First-principles data

| Compound | Space group | Theory | Result |
|---|---|---|---|
| C22H18N2O4 | #2 | r2SCAN+rVV10 | per-atom electron population of the occupied N(2p) states 3.6; centroid of the occupied N 2p PDOS (E_VBM = 0) -4.14 eV |
| lanthanum rhodium copper germanide La3Rh2Cu2Ge4 | #71 | DFT (r2SCAN) | per-atom electron population of the occupied La(5d) states 2.1; DOS-weighted average of E − E_F over occupied La 5d states -2.39 eV; per-atom electron population of the occupied La(4f) states 0.2; DOS-weighted average of E − E_F over occupied La 4f states -1.92 eV; per-atom electron population of the occupied Rh(4d) states 8.3; DOS-weighted average of E − E_F over occupied Rh 4d states -2.95 eV |
| intermetallic MgTi3 | #187 | DFT (r2SCAN) | per-atom electron population of the occupied Ti(3d) states 3.0; DOS-weighted average of E − E_F over occupied Ti 3d states -1.22 eV |
| zirconium iridium boride Zr4Ir12B15 | #2 | DFT (r2SCAN) | per-atom electron population of the occupied Zr(4d) states 3.0; DOS-weighted average of E − E_F over occupied Zr 4d states -4.31 eV; per-atom electron population of the occupied Ir(5d) states 7.8; DOS-weighted average of E − E_F over occupied Ir 5d states -4.38 eV; per-atom electron population of the occupied B(2p) states 2.5; DOS-weighted average of E − E_F over occupied B 2p states -5.47 eV |